When a Si dangling bond (backed by three O) with added O near the interface of SiO2 on Si(110) (4.3 Å from interface 2 on the amorphous SiO2 side) is calculated with HISS (remark: one site in one model; the site was built around H, so may be tight; a lower structure may be missing; not checked against measurements), the binding energy of O relative to a free O atom (positive if bound), charge state 0 before and after binding is 5.04 eV, the binding energy of O relative to a free O atom (positive if bound), charge state -1 before and after binding is 7.16 eV, the O binding energy with respect to the isolated atom, Fermi energy at the valence-band edge of Si (positive if binding is favourable) is 3.96 eV, the energy gained on binding a free oxygen atom when the Fermi level lies at silicon mid-gap is 5.08 eV and the binding energy Eb with respect to a free O atom (EF at the Si CBM, Eb > 0 if bound) is 6.16 eV.
When a V_N–O pair near the Si3N4/GaN heterointerface on the polar faces (1.2 Å into amorphous Si3N4 from interface 1 (Ga face, (0001), of GaN)) is calculated with r2SCAN (remark: one site in one model; not checked against measurements), the binding energy of O relative to a free O atom (positive if bound), charge state +1 before and after binding is 8.92 eV, the binding energy of O in the p-type limit (EF at the GaN VBM, free-atom reference, positive if bound) is 8.42 eV, the oxygen binding energy referenced to the isolated atom (Fermi energy at the center of the GaN bandgap, positive if favorable) is 8.92 eV and the BE w.r.t. free O atom (positive = bound, EF at GaN CB edge) is 8.63 eV.
When a Si dangling bond (Si_3≡Si•) with added O near the Si2N2O/Si(001) interface (1.0 Å deep in Si, measured from interface 2) is calculated with HISS (remark: one site in one model; the site was built around H, so may be tight; a lower structure may be missing; the passivant also bonds to other atoms; not checked against measurements), the binding energy of O relative to a free O atom (positive if bound), charge state -1 before and after binding is 6.87 eV, the O binding energy with respect to the isolated atom, Fermi energy at the valence-band edge of Si (positive if binding is favourable) is 5.52 eV, the energy gained on binding a free oxygen atom when the Fermi level lies at silicon mid-gap is 6.31 eV and the binding energy Eb with respect to a free O atom (EF at the Si CBM, Eb > 0 if bound) is 6.87 eV.
We ran r2SCAN on (V_N + O) near the interface of GaN(0001) with overlying HfO2 (1.5 Å from the HfO2/Ga-face GaN(0001) interface (interface 1), on the GaN side) (remark: one site in one model; the defect moves or rebonds away from this site; includes a wider rearrangement of the stack; not checked against measurements) and found that its binding energy of O relative to a free O atom (positive if bound), charge state +1 before and after binding is 6.22 eV, its binding energy of O in the p-type limit (EF at the GaN VBM, free-atom reference, positive if bound) is 4.07 eV, its oxygen binding energy referenced to the isolated atom (Fermi energy at the center of the GaN bandgap, positive if favorable) is 6.22 eV and its BE w.r.t. free O atom (positive = bound, EF at GaN CB edge) is 6.22 eV.